Calculated properties

Sc4GeTe4 (C2/m), at 600 K by r2SCAN+rVV10 → median MFP of heat-carrying phonons 29 nm, median v_g (heat carriers) 2.1 km s⁻¹, thermal-conductivity-weighted median phonon lifetime 12 ps
CoAs2O6 (P-31m), at 600 K by r2SCAN+U → median MFP of heat-carrying phonons 18 nm, median v_g (heat carriers) 3.8 km s⁻¹, thermal-conductivity-weighted median phonon lifetime 4.8 ps
α-LaSc3(BO3)4, at 300 K by r²SCAN → median MFP of heat-carrying phonons 6.6 nm, median v_g (heat carriers) 2.3 km s⁻¹, thermal-conductivity-weighted median phonon lifetime 2.9 ps
trirutile MgTa2O6, at 300 K by r²SCAN → median MFP of heat-carrying phonons 22 nm, median v_g (heat carriers) 3.0 km s⁻¹, thermal-conductivity-weighted median phonon lifetime 7.1 ps